Computed values

A loss peak (mostly the O-H stretch of OH bonded to Si) in the infrared difference spectrum (after less before, reacting groups only, field normal to the surface, 20 cm-1 line width) of the step O-H* + SiH2I2 → O-SiH2I* + HI on alpha-cristobalite SiO2 (101) surface carrying 4.9 × 10¹⁴ single silanols/cm² (in-plane cell area of 1.6 nm²) was studied in r2SCAN+rVV10 (remark: not checked against measurements; the product may have lower forms), where its infrared (IR) absorption intensity lost per simulation cell, as for one line of the same height equals 8.9 km/mol.